DFT results

Formula, Space group, Theory, Result
tetragonal gallium molybdenum oxide (GaMoO₄), I4₁md, r²SCAN+U, cell volume per atom 11 Å^3/atom
Ba2MnZn2As2O2, I4/mmm, DFT-PBEsol, average phonon-limited current spin polarization 20 %; largest phonon-limited transport spin polarisation along any direction 66 %; unsigned mean current spin polarisation with phonon scattering alone 20 %; phonon-limited electrical resistivity at 300 K in the lowest-resistivity direction 45.04 μΩ·cm
Mn3As, Cmcm, r²SCAN+DMFT at 600 K with a fixed double counting, "relative change in ρ at one-tenth of the assumed scattering rate 0.00 %; paramagnetic PF (DMFT, 600 K) 0.3 μW/(cm K²); electronic thermal conductivity κe in the paramagnetic state at 600 K from DMFT 6.1 W m⁻¹ K⁻¹"
tetragonal gallium tin telluride (Ga₂SnTe), I4̄2d, DFT (r2SCAN), "a-axis lattice thermal conductivity at 300 K (r2SCAN, phonon BTE) 9.22 W m⁻¹ K⁻¹; lattice contribution to the thermal conductivity along b at 300 K (Boltzmann transport, r2SCAN meta-GGA) 9.22 W m⁻¹ K⁻¹; lattice thermal conductivity along [001] at 300 K obtained by solving the BTE with r2SCAN force constants 8.20 W m⁻¹ K⁻¹; mean free path above which phonons carry half of the heat at 300 K (Boltzmann transport, r²SCAN) 156.3 nm; isotopically pure average lattice thermal conductivity at 300 K (r2SCAN, BTE) 9.04 W m⁻¹ K⁻¹; four-phonon scattering fraction for heat-carrying modes at 300 K from the Boltzmann transport equation with r2SCAN 12.2 %"